Simulation summary

| Formula | Symmetry | System | Method | Remark | Result |
|---|---|---|---|---|---|
| thortveitite (Sc$_2$Si$_2$O$_7$) | - | (001) biaxial strain, ε = +2.4% | hybrid DFT (HSE06) | - | theoretical smallest direct gap 6.526 eV |
| Ta$_2$GaC MAX phase | - | uniaxial strain ∥ [1$\bar{1}$00]: +1.2% | MACE-MPA-0 (machine-learned potential) | - | energy relative to the unstrained cell 1.701 meV/atom; uniaxial stress, positive in tension 3.145 GPa |
| Sc$_3$As$_2$S | P$\bar{3}$m1 | (0001) biaxial strain, ε = +1.2% | PET-OMAD-S (machine-learned potential) | - | lowest optical phonon at the zone centre (negative if imaginary) 121.0 cm⁻¹ |
| NbW$_3$VC$_5$ | P3m1 | - | PET-OMat-S (machine-learned potential) | - | shear modulus (Hill average) 197.8 GPa; Young's modulus (Hill average) 495.6 GPa; elastic constant C11 600.3 GPa; elastic constant C12 187.1 GPa; elastic constant C13 163.7 GPa; elastic constant C33 795.4 GPa |
| Li$_2$LaGaO$_4$ | I$\bar{4}$2m | - | RPA@r2SCAN | - | energy of formation -2.6 eV per atom |
| TiPdAl5 | P4/mmm | - | DFT (PBEsol) | without LO-TO splitting | top optical phonon 346 cm⁻¹ |
| Au$_2$HgSiS$_2$Se$_2$ | C2 | - | DFT (PBEsol) | - | static permittivity 12 |
| B$_4$PAsSb$_2$ | R3m | uniaxial strain ∥ [11$\bar{2}$0]: +0.5% | DFT (r2SCAN) | - | volume 15 Å³ per atom |
| ZnCd$_2$Se$_3$ | P3m1 | uniaxial strain ∥ [0001]: -2% | PET-OMAD-S (machine-learned potential) | - | energy relative to the unstrained cell 2.240 meV/atom; uniaxial stress, positive in tension -1.354 GPa |
| BaSb2As2O11 | R-3m | - | MACE-MPA-0 (machine-learned potential) | without LO-TO splitting | top optical phonon 960 cm⁻¹ |
| BaAlP2O8 | P-3m1 | - | hybrid DFT (HSE06) | - | theoretical band gap 0.0 eV |
| CoRh$_2$Pt | I$\bar{4}$m2 | - | hybrid DFT (HSE06) | doubtful: the run may have ended in a false, metastable or unconverged electronic or spin state; without LO-TO splitting | top optical phonon 241 cm⁻¹ |
| Sr$_6$SiGeO$_2$ | Imm2 | - | DFT (PBEsol) | - | energy of formation -1.4 eV per atom |
| CaZn$_3$Se$_4$ | P$\bar{4}$3m | - | DFT (LDA) | - | volume 25 Å³ per atom |
| HfGeN2O | I4mm | on the lattice of HfZrN2O | SCAN | - | density of states within about 0.2 eV of the Fermi level 0.065 states/eV per atom |
| Cd$_3$ZnS$_3$Se | P3m1 | - | DFT (r2SCAN) | - | lattice constant a 4.103 Å; lattice constant c 13.56 Å; density 4.854 g/cm³; mean distance to the nearest neighbour 2.482 Å |
| SrLaLiSSe$_2$ | Cmcm | - | hybrid DFT (HSE06) | without LO-TO splitting | top optical phonon 423 cm⁻¹ |
| LiICl$_2$ | P6$_3$/mmc | - | DFT (r2SCAN) | without LO-TO splitting | top optical phonon 298 cm⁻¹ |
| BSe | P$\bar{3}$m1 | lattice fixed to that of BS | DFT (LDA) | - | theoretical smallest direct gap 3.205 eV |
| NiIn | P6$_3$/mmc | - | DFT (r2SCAN) | - | density of states within about 0.4 eV of the Fermi level 0.551 states/eV per atom; highest zone-centre vibration of the computed cell 225.8 cm⁻¹ |
| CaO2 | Pna21 | -3% biaxial strain in the (001) plane | BLYP | - | theoretical band gap 3.1 eV |
| PbHgSn$_2$Se$_4$ | Pmmm | - | DFT (PBEsol) | - | energy of formation -0.4 eV per atom |
| InAl$_3$P$_2$As$_2$ | P$\bar{4}$m2 | uniaxial strain ∥ [110]: +1% | PET-OMAD-S (machine-learned potential) | - | mean lattice thermal conductivity at 300 K 14.53 W/(m K); lattice thermal conductivity across the c axis at 300 K 17.66 W/(m K); lattice thermal conductivity along the c axis at 300 K 8.282 W/(m K); mean lattice thermal conductivity at 300 K with a single isotope of each element 14.54 W/(m K) |
| Ga$_3$Al$_2$As$_4$Sb | R3m | - | GFN1-xTB (tight binding) | - | bulk modulus 59 GPa |